At the r2SCAN+D3(BJ) level, ScVO2Br2 (Pmm2) shows a highest Γ-point phonon frequency of the simulation cell of 677.9 cm⁻¹, a largest on-site spin moment of 1.656 μ_B and a mixing energy relative to ScOBr and VOBr in the Pmmn structure of 18.07 meV per atom.
According to HSEsol, Sr2Sc2InGa (Imma) has a highest Γ-point phonon frequency of the simulation cell of 247.2 cm⁻¹ and a mixing energy relative to SrScIn and SrScGa in the P4/nmm structure of 5.415 meV per atom.
At the DFT-r2SCAN level, CdMgZn3S2Te3 (Cm) shows a highest Γ-point phonon frequency of the simulation cell of 333.9 cm⁻¹ and a mixing energy relative to CdZn4S2Te3 and CdMg4S2Te3 in the Cm structure of -26.84 meV per atom.
At the DFT-HSE06 level, CsRb3Br8 (Cm) shows a highest Γ-point phonon frequency of the simulation cell of 232.2 cm⁻¹ and a mixing energy relative to CsBr2 and RbBr2 in the C2/m structure of 2.103 meV per atom.
According to DFT-PBEsol, Cs2Pd3Se4 (Fmmm) has a highest Γ-point phonon frequency of the simulation cell of 253.9 cm⁻¹.
At the DFT-r2SCAN level, GdAlTe2 (P1) shows a highest Γ-point phonon frequency of the simulation cell of 294.9 cm⁻¹ and a largest on-site spin moment of 7.090 μ_B.
According to optB88-vdW, Cs2CaS2 (Ibam) has a highest Γ-point phonon frequency of the simulation cell of 314.1 cm⁻¹.
According to PET-OMat-S (machine-learned potential), ordered Zn0.75Hg0.25S (P-43m) has a highest Γ-point phonon frequency of the simulation cell of 301.4 cm⁻¹.
At the DFT-PBEsol level, SnSiS4 (I-4) shows a highest Γ-point phonon frequency of the simulation cell of 540.4 cm⁻¹ and a mixing energy relative to SiS2 and SnS2 in the I-42d structure of -18.64 meV per atom.
At the DFT-PBEsol level, ordered Hf0.75Zr0.25O2 (I-42m) shows a highest Γ-point phonon frequency of the simulation cell of 706.9 cm⁻¹ and a mixing energy relative to HfO2 and ZrO2 in the P42/nmc structure of 0.666 meV per atom.
According to PET-OMat-S (machine-learned potential), CuCN2 (Cmcm) (on the lattice of NiCN2) has a highest Γ-point phonon frequency of the simulation cell of 1985 cm⁻¹.
According to DFT-HSE06, In2AlGaSe6 (P1) has a highest Γ-point phonon frequency of the simulation cell of 406.6 cm⁻¹ and a mixing energy relative to InAlSe3 and InGaSe3 in the Cc structure of 0.349 meV per atom.
According to DFT-HSE06, ZnHgSnGeP4 (I-4) has a highest Γ-point phonon frequency of the simulation cell of 386.8 cm⁻¹ and a mixing energy relative to Hg2SnGeP4 and Zn2SnGeP4 in the I-4 structure of -3.627 meV per atom.
At the DFT-r2SCAN level, MnScAlS2Se2 (P1) shows a highest Γ-point phonon frequency of the simulation cell of 420.4 cm⁻¹ and a largest on-site spin moment of 4.364 μ_B.
At the DFT-PBEsol level, B2 ScAg shows a highest Γ-point phonon frequency of the simulation cell of 196.1 cm⁻¹, a polycrystalline Poisson's ratio ν (Hill average) of 0.336, a speed of sound (longitudinal, polycrystalline) of 4.572 km/s, a speed of sound (shear waves, polycrystal) of 2.273 km/s and a Debye temperature from elastic constants of 282.8 K.
According to DFT-r2SCAN, BeCd3Te4 (P-43m) has a highest Γ-point phonon frequency of the simulation cell of 382.7 cm⁻¹.
According to HSEsol, Cs2RbTlPd2S4 (Cm) has a highest Γ-point phonon frequency of the simulation cell of 340.6 cm⁻¹ and a mixing energy relative to CsRbPdS2 and CsTlPdS2 in the Imm2 structure of -1.870 meV per atom.
According to DFT-HSE06, K2GeSeTe (P2_1/m) has a highest Γ-point phonon frequency of the simulation cell of 260.7 cm⁻¹.
According to MACE-MPA-0 (machine-learned potential), LaYInGe (Amm2) has a highest Γ-point phonon frequency of the simulation cell of 154.2 cm⁻¹.
According to PET-OMat-S (machine-learned potential), Zr2Pd2LiAg (Amm2) has a highest Γ-point phonon frequency of the simulation cell of 431.5 cm⁻¹.
At the PET-OMat-S (machine-learned potential) level, Zn2Hg2SeS2Te (Pm) shows a highest Γ-point phonon frequency of the simulation cell of 267.5 cm⁻¹.
According to GFN1-xTB (tight binding), ordered Sn0.125Ge0.125Si0.75 (Pm) has a highest Γ-point phonon frequency of the simulation cell of 467.2 cm⁻¹ and a mixing energy relative to SnSi3 and GeSi3 in the P2/m structure of -33.61 meV per atom.
At the GFN1-xTB (tight binding) level, Al3InNP2As (Pm) shows a highest Γ-point phonon frequency of the simulation cell of 464.4 cm⁻¹ and a mixing energy relative to Al4NP2As and In4NP2As in the Pm structure of -147.3 meV per atom.
At the PET-OMAD-S+D3(BJ) (machine-learned potential) level, Mo2W2Se3S5 (Cm) shows a highest Γ-point phonon frequency of the simulation cell of 437.9 cm⁻¹ and a mixing energy relative to MoWSe4 and MoWS4 in the P-6m2 structure of -3.532 meV per atom.
At the r2SCAN+D3(BJ) level, Ca2SiGeO6 (Fm-3m) shows a highest Γ-point phonon frequency of the simulation cell of 931.8 cm⁻¹.
According to r2SCAN+D3(BJ)-ATM, rock-salt-derived Mg2NbN3 (C2/m) has a highest Γ-point phonon frequency of the simulation cell of 711.1 cm⁻¹.
At the DFT-r2SCAN level, LiSrCuCl5F (P1) shows a highest Γ-point phonon frequency of the simulation cell of 391.4 cm⁻¹, a largest on-site spin moment of 0.876 μ_B and a mixing energy relative to LiSrCuF6 and LiSrCuCl6 in the P312 structure of -5.159 meV per atom.
At the PET-OMat-S (machine-learned potential) level, Mn4BC (I422) shows a highest Γ-point phonon frequency of the simulation cell of 616.0 cm⁻¹.
According to DFT-HSE06, Mg2HgSeTe2 (P1) has a highest Γ-point phonon frequency of the simulation cell of 277.6 cm⁻¹.
According to DFT-r2SCAN, Ru2As3Bi (Pm) has a highest Γ-point phonon frequency of the simulation cell of 303.4 cm⁻¹.
At the PET-OMAD-S+D3(BJ) (machine-learned potential) level, HfTiS2Se2 (P1) shows a highest Γ-point phonon frequency of the simulation cell of 339.8 cm⁻¹.
According to DFT-r2SCAN, CdF2 (Pnma) has a highest Γ-point phonon frequency of the simulation cell of 412.6 cm⁻¹.